With r2SCAN, we obtain for an In atom (bonded to 5 O; 3.91 Å from the defect) at interstitial H (charge -1; as H on metal; nearest metals Zn at 1.7 Å, In at 1.9 Å, Zn at 2.8 Å, Zn at 3.0 Å and Zn at 3.4 Å) in amorphous In-Zn oxide (In:Zn = 2:1) (remark: not checked against measurements; a learned potential made the glass; usually not the lowest form at this charge; includes a lasting rearrangement of the glass; without the cell's charged background, about 0.2 eV higher per unit of positive charge; with the core hole its sign may differ) an In 1s BE shift (initial state only) vs. mean In BE of the defect-free film of 0.10 eV and a defect-induced initial-state shift in the In 1s binding energy of the same atom of -0.26 eV.
Calculations on an In atom (bonded to 5 O; 3.94 Å from the defect) at interstitial H (charge +1; as a hydroxyl; nearest metals In at 2.5 Å, In at 2.6 Å, In at 2.6 Å, In at 2.7 Å and In at 3.2 Å) in amorphous In-Ga-Zn oxide (In:Ga:Zn = 10:1:1) with r2SCAN (remark: not checked against measurements; a learned potential made the glass; without the cell's charged background, about 0.2 eV higher per unit of positive charge; with the core hole its sign may differ) yield an In 1s BE shift (initial state only) vs. mean In BE of the defect-free film of 0.09 eV and a defect-induced initial-state shift in the In 1s binding energy of the same atom of 0.03 eV.
With r2SCAN, we obtain for an In atom (bonded to 5 O; to 6 O without the defect; 2.65 Å from the defect) at an O vacancy (charge 0; the missing O was bonded to 2 In and 2 Ga; nearest metals Ga at 1.6 Å, Ga at 1.7 Å, In at 2.6 Å, In at 2.8 Å and Ga at 3.4 Å) in indium gallium oxide (amorphous, 2 In per 1 Ga) (remark: not checked against measurements; a learned potential made the glass; includes a lasting rearrangement of the glass; with the core hole its sign may differ) an In 1s BE shift (initial state only) vs. mean In BE of the defect-free film of 0.34 eV and a defect-induced initial-state shift in the In 1s binding energy of the same atom of 0.08 eV.
Calculations on an In atom (bonded to 4 O and 1 H; to 4 O without the defect; 2.01 Å from the defect) at interstitial H (charge -1; as H on metal; nearest metals Zn at 1.8 Å, In at 2.0 Å, In at 3.3 Å, In at 3.3 Å and In at 3.4 Å) in indium zinc oxide (amorphous, 5 In per 1 Zn) with r2SCAN (remark: not checked against measurements; a learned potential made the glass; usually not the lowest form at this charge; without the cell's charged background, about 0.2 eV higher per unit of positive charge; with the core hole its sign may differ) yield an In 1s BE shift (initial state only) vs. mean In BE of the defect-free film of 0.09 eV and a defect-induced initial-state shift in the In 1s binding energy of the same atom of -0.21 eV.
With r2SCAN, we obtain for an In atom (bonded to 6 O; 2.71 Å from the defect) at interstitial H (charge -1; as a hydroxyl; nearest metals Zn at 2.2 Å, Zn at 2.2 Å, Zn at 2.6 Å, In at 2.7 Å and In at 2.9 Å) in amorphous In-Zn oxide (In:Zn = 1:2) (remark: not checked against measurements; a learned potential made the glass; it may ionize in a larger cell; metals trap two of the electrons, and in HSE06 such forms are almost never as stable as charge +1; without the cell's charged background, about 0.2 eV higher per unit of positive charge; with the core hole its sign may differ) an In 1s BE shift (initial state only) vs. mean In BE of the defect-free film of 0.40 eV and a defect-induced initial-state shift in the In 1s binding energy of the same atom of 0.14 eV.